At the EAM (force field) level, ZrTiFeAl3 (R3m, No. 160) (remark: doubtful: it relaxed to a cell whose proportions differ from the given one's by over 8%) shows a bulk modulus K of 115 GPa.
According to GFN1-xTB (tight binding), CaPd7 (Fm-3m, No. 225) has a lowest Γ-point phonon frequency excluding acoustic modes (imaginary reported as negative) of 99.44 cm-1.
According to HSE06 hybrid DFT, Hf2V2W3 (R-3m, No. 166) has a computed E_gap of 0.00 eV.
According to vdW-DF2, RhSc2AlS6 (R-3, No. 148) has an enthalpy of formation of -1.42 eV/atom.
According to r2SCAN meta-GGA, MgCu2GeTe2Se2 (Fmm2, No. 42) (remark: doubtful: the gap is so narrow that the bands may be inverted) has a harmonic average of the effective mass of holes over crystal directions of 0.199 m_e.
At the r2SCAN meta-GGA level, IrS2 (P42/mnm) (remark: without LO-TO splitting) shows a top zone-centre optical mode of 485 cm-1.
According to HSE06 hybrid DFT, PtNi2Si4 (R-3m) (at 3 GPa) has a density of states within about 0.2 eV of the Fermi energy of 0.208 states/eV per atom.
At the r²SCAN+SOC level, Ti3Cu2 (I4/mmm, No. 139) (at p = 4 GPa) shows a density of states within about 0.2 eV of the Fermi energy of 0.999 states/eV per atom.
According to MACE-MPA-0 (machine-learned potential), Cu2GaZn3 (P-4m2, No. 115) has a cell volume per atom of 16.4 Å3/atom.
At the r2SCAN meta-GGA level, AgBC4P2N2 (Cmm2, No. 35) shows a cell volume per atom of 22.5 Å3/atom.
According to SOGGA, TaTi3C2Si2 (Pmm2, No. 25) has a cell volume per atom of 13.4 Å3/atom.
At the HSE06 hybrid DFT level, Ti2Si (P-62m, No. 189) (remark: doubtful: it includes the strain energy of another functional's geometry) shows an enthalpy of formation of -0.75 eV/atom.
According to PET-MAD-S 1.6+D3(BJ) (machine-learned potential), ordered Hg0.75Zn0.25Te (Pm, No. 6) (-2.4% uniaxial strain parallel to [100]) has a lowest Γ-point phonon frequency excluding acoustic modes (imaginary reported as negative) of 16.80 cm-1.
At the PET-MAD-S 1.6 (machine-learned potential) level, zirconium germanate (I41/amd, No. 141) shows an elastic constant C44 of 89.89 GPa, a Voigt-Reuss-Hill Poisson ratio ν_VRH of 0.312, an aggregate compressional wave velocity VP of 7.794 km s⁻¹, a transverse acoustic velocity vT in polycrystalline form of 4.073 km s⁻¹ and a Debye temperature derived from elastic moduli of 596.0 K.
According to M06-SX, hexagonal gallium nitride ([0001]–[1-100] shear strain: +3%) has a computed lowest direct band-gap energy E_dir of 3.508 eV. When unstrained GaN (P63mc) is measured, the band gap is 3.39 eV (300 K).
At the DFT-LDA level, Mg3CdHg2Se2Te4 (P1, No. 1) (remark: doubtful) shows a harmonic average of the effective mass of holes over crystal directions of 0.208 m_e.
According to HSE06 hybrid DFT, Rb2Na2SeTe (P4mm) (on the lattice of Cs2Na2SeTe) has a computed E_gap of 2.47 eV.
According to PET-OMat-S (machine-learned potential), CaNi3ZnAl (P2/m, No. 10) (-1% uniaxial strain parallel to [100]) has a lowest Γ-point phonon frequency excluding acoustic modes (imaginary reported as negative) of 119.2 cm-1.
At the MS-PBEl level, PdMn7 (Fm-3m, No. 225) (remark: doubtful) shows a cell volume per atom of 15.3 Å3/atom.
According to DFT (PBEsol), Ru2Pt (C2/c, No. 15) (remark: doubtful) has a Drude plasma energy ħω_p averaged over directions of 4.906 eV and a mean ρ0 × λ over crystal directions of 7.920 10⁻¹⁶ Ω m².
At the r2SCAN meta-GGA level, LiNbRhGa (F-43m, No. 216) shows a harmonic average of the effective mass of holes over crystal directions of 0.270 m_e.
At the rev-vdW-DF2 level, Sb2Te2SeS (P-1, No. 2) shows an enthalpy of formation of -0.12 eV/atom.
According to TASK, CdZnAl4O8 (F-43m, No. 216) has an electron band mass of 0.39 m_e.
According to DFT (PBEsol), Sr2CdO3 (I4/mmm, No. 139) has an isotropic shear modulus μ (Hill approximation) of 55.41 GPa, a Hill-averaged Young's modulus of 140.2 GPa, an elastic constant C11 of 165.5 GPa, an elastic constant C12 of 67.14 GPa and an elastic constant C13 of 59.98 GPa.